Computed values

formula	space group	theory	result
LaSc2Te6Tl3	#12	r2SCAN+rVV10	average volume per atom 33.2 Å^3/atom
AuBaGa3	#107	r2SCAN	occupation n_5p per Ba atom 5.9; occupied Ba 5p band center relative to the Fermi level -13.41 eV; occupation n_5d per Au atom 9.6; occupied Au 5d band center relative to the Fermi level -4.99 eV; occupation n_4s per Ga atom 1.3; occupied Ga 4s band center relative to the Fermi level -6.03 eV
BiCdISe2	#12	r2SCAN+rVV10 shifted to the HSE06 gap	calculated blueshift of the absorption onset from the bandgap 0.24 eV; E_onset (direct absorption, α = 10/μm) 2.64 eV; direct absorption coefficient at 589 nm 0.026 per μm; limiting efficiency of a 0.5-micrometre-thick solar cell based on the direct absorption spectrum 15.4 %
Rb2GeO2Se	C2/m	HSE06	calculated energy band gap 3.70 eV
Y5Rh2Te	I4/mcm	r2SCAN	elastic stiffness C11 95.1 GPa; elastic stiffness C12 44.9 GPa; elastic stiffness C13 58.5 GPa; elastic stiffness C33 65.9 GPa; elastic stiffness C44 30.8 GPa; elastic stiffness C66 20.8 GPa
Au2Mg8Sn	#8	r2SCAN	average Bader volume of Mg 8.1 Å^3; average Bader volume of Au 54.2 Å^3; average Bader volume of Sn 53.8 Å^3
BrFeO3Sr2	#129	r2SCAN+U+rVV10	largest sphere-integrated spin magnetisation 3.76 μB
Ba5F5GaLiN3	#62	r2SCAN	V_zz at the Li nucleus 0.181 ×10²¹ V/m²; electric field gradient asymmetry η at the lithium nucleus 0.07; modulus of the lithium nuclear quadrupole coupling e²Qq/h 0.175 MHz; highest Li NQR frequency 0.088 MHz; V_zz at the Ga nucleus 20.1 ×10²¹ V/m²; electric field gradient asymmetry η at the gallium nucleus 0.10
As2NaNbO7	#1	r2SCAN	electron density-of-states effective mass 5.8 m_0; N_c at 300 K 3.5e+20 cm^-3; energy separation to the next conduction band 0.93 eV; m_h* 4.1 m_0; DOS effective mass m*_DOS (holes) 8.2 m_0; 300 K effective density of valence-band states N_V 5.8e+20 cm^-3
Cu2Ge4O13Sc2	#11	r2SCAN	shortest Ge–O bond length 1.72 Å; shortest Cu–O bond length 1.93 Å; shortest Sc–O bond length 2.07 Å
USn2Se4	Pbam	r2SCAN+rVV10	average Bader charge of U 1.95 e; average Bader charge of Sn 0.92 e; average Bader charge of Se -0.94 e
Hf2Sc	#15	r2SCAN	small-sphere absorption in water over the 400–700 nm range 13 μm²/μm³; small-sphere absorption in water over the 700–1350 nm range 5.5 μm²/μm³
AuBaZn	#187	r2SCAN	CIE 1976 lightness 81; a* (CIELAB colour) -2; CIELAB b* 4; metric chroma C*_ab 5
OPScSr	#26	r2SCAN shifted to the HSE06 gap	n(0) 2.36; optical dielectric constant 5.55; index of refraction at 589 nm 2.62; static electronic birefringence 0.290; optical anisotropy Δn (589 nm) 0.436; E_onset (direct absorption, α = 1/μm) 2.47 eV
C19H14O3	P-1	r2SCAN+rVV10 shifted to the HSE06 gap	real part of the refractive index at 589 nm with the electric field 27° off the b axis 1.66; RI at 589 nm (15° from the c axis) 1.98; n(589 nm) at 41° from the a axis 2.15
Hf2ON2	P1	r2SCAN	bulk/shear modulus ratio 2.07; longitudinal elastic wave velocity (v_l) 5.94 km/s; v_t 3.22 km/s; Debye-averaged speed of sound 3.59 km/s; Debye temperature (Θ_D) 458 K; κ_min 1.3 W m-1 K-1